Q: What does HSE06 give for the point defect Se_C in C (space group Fd-3m, no. 227) (charge -1, spin 1/2, about Cs symmetry, nucleus: C with 4 C at 1.53 to 1.59 Å, 2.7 Å from the atom with the most spin, mean of 2 alike) (remark: this charge is never the stable one; probably depends on the cell's size)?
A: The A_iso(¹³C) is 71.6 MHz, the axial component b of the carbon-13 hyperfine tensor (A∥ = a + 2b) is 0.41 MHz, the local spin population from Voronoi analysis is 0.015 electrons, the integrated s spin density inside the atomic PAW sphere is 0.009 electrons and the p contribution to the site's PAW-sphere spin magnetisation is 0.003 electrons.

Task: estimate the HSE06 ΔSCF on r2SCAN+rVV10 geometries result for a surface Ti atom (bonded to 5 O, and to I of the adsorbate; 0.8 Å below the adsorbate-free surface's top heavy atom; one of 3 alike) beside intact adsorbed HfI4 on pristine (101) facet of anatase TiO2 (coverage 0.86 per nm²) (remark: its lab check passed, but had no case like this; its calibration, in a metal, may not carry over; less sure, as electrons probably drifted into a level that the hole pulls down; less sure for a transition metal in a compound).
Answer: Ti 2p3/2 BE (vs. E_vac of the adsorbate-free surface, one-point calibration to experiment) 463.19 eV